First-principles data

3C-SiC (F-43m)
functional: DFT-PBE
hole effective mass m_h* harmonically averaged over directions: 0.487 mₑ
experiment: hole mass = 0.45 m_e (3C)

ordered Hf0.5Zr0.5O2 (Pc), pressurized to 12 GPa
functional: DFT-PBE
remark: doubtful
hole effective mass m_h* harmonically averaged over directions: 1.691 mₑ

Mg2Sc2AlGaO8 (Pm), +0.8% uniaxial strain along [100]
functional: DFT (LDA)
remark: doubtful
hole effective mass m_h* harmonically averaged over directions: 2.232 mₑ

ordered Ba0.5Sr0.5TiO3 (I4mm), (001) biaxial strain, ε = -2.4%
functional: DFT-PBEsol
remark: doubtful
hole effective mass m_h* harmonically averaged over directions: 1.209 mₑ